First-principles data

At the r2SCAN+SOC level, a neutral vacancy on the Sr sublattice (VSr) (14-fold site) in Sr3Ga8 intermetallic (space group P-1, no. 2) (Ga-rich environment, 44 atoms per supercell) (remark: doubtful: it includes the strain energy of another functional's geometry) shows a defect formation energy of 1.23 eV. According to DFT-r2SCAN, Ga4NP3 (space group Pmm2, no. 25) has a lattice constant a of 3.692 Å, a lattice constant b of 7.431 Å and a lattice constant c of 5.167 Å. According to r2SCAN+SOC, Cu at the Zn position (CuZn) (3-fold site) in Ca3RhZn3 intermetallic (space group P-1, no. 2) (sublattice concentration 1/12) has a density of states within about 0.4 eV of the Fermi level of 0.569 states/eV per atom. According to MACE-MPA-0 (machine-learned potential), the (001) surface of YbAuIn2 intermetallic (space group Cmcm, no. 63) (t_film = 7.5 Å) has a surface energy of 0.80 J/m². According to rev-vdW-DF2, a sheet of magnesium nickel fluoride MgNi3F8 (space group R-3m, no. 166) (thickness 1 layer) has an energy of formation of -2.12 eV per atom. At the DFT-HSE06 level, O6SiSnZn2 (space group C2, no. 5) shows a calculated widest gap near the Fermi level of 3.837 eV and a calculated gap between filled and empty levels of 3.837 eV. According to DFT-r2SCAN, a neutral vacancy on the Ga sublattice (VGa) in Ba2RhPdGa intermetallic (space group P4/nmm, no. 129) (30 atoms per supercell, pure elements as reference) has a defect formation energy of 2.53 eV. According to MS-PBEl, the (100) surface of CaMgGe (space group Pnma) (14.8 Å film) has an electron affinity of 1.80 eV. At the DFT-r2SCAN level, the (0001) surface of Mg2PtSn (space group P63/mmc) (12.6 Å film) shows a surface energy of 0.94 J/m². At the DFT (LDA) level, the (110) surface of lead tin selenide Pb3SnSe4 (space group P4/mmm, no. 123) (t_film = 9.1 Å) shows an electron affinity of 3.97 eV. According to SevenNet-l3i5 (machine-learned potential), Ni2CuAl intermetallic (space group I-4m2, no. 119) has a bulk modulus of 188 GPa. According to SevenNet-l3i5 (machine-learned potential), CaMgZn2Al intermetallic (space group I-4m2, no. 119) has a lowest optical phonon at the zone centre (negative if imaginary) of 91.14 cm⁻¹. According to DFT-HSE06, a (110) film of Pt2Ag3 intermetallic (slab thickness ca. 9 Å, Miller indices {210} in the underlying cubic lattice, Li substitution at the outermost Ag positions) has a work function of 4.15 eV. According to DFT-r2SCAN, Cd at the Zn position (CdZn) (next to 1 Rh, 9 Ti and 4 Zn) in Ti3RhZn2 intermetallic (space group P4mm, no. 99) (sublattice concentration 1/8) has a density of states within about 0.4 eV of the Fermi level of 0.687 states/eV per atom. According to DFT-PBEsol, Zr at the Ti position (ZrTi) (site 1 of 3) in hafnium titanium nitride HfTi5N5 (space group C2/m, no. 12) (dopant: Zr, 10%) has a density of states within about 0.4 eV of the Fermi level of 0.452 states/eV per atom. At the r2SCAN+D3(BJ) level, the (001) surface of rubidium beryllium fluoride RbBeF3 (space group P212121, no. 19) (t_film = 6.3 Å) shows an ionization potential of 7.73 eV.